DFT results

Within HSEsol, RhBa₃C₃N₃ (space group #176) (+1.6% uniaxial strain parallel to [112̄0]) is found to have a theoretical band-gap energy of 0.97 eV.
Within MACE-MPA-0 (machine-learned potential), SnSrSe₂ (space group #8) is found to have a heat of formation of -1.26 eV atom⁻¹.